DFT results

| formula | case | theory | mean bond length ⟨r⟩ of the stretching bonds [angstrom] |
|---|---|---|---|
| NH2/NH-terminated β-Si3N4(0001) (6.0 NH2 nm⁻², 6.0 NH nm⁻²) | band of the symmetric N-H stretch of weakly hydrogen-bonded NH2 bonded to Si (4 modes per cell) at the reacting site before the step N-MoF5* + N2H4 → N-MoF4(NHNH2)* + HF (earlier: MoF6 binds at N-H and loses F as HF; one surface proton had also moved), slab model with a cell area of 1.5 nm² | rev-vdW-DF2 | 1.022 |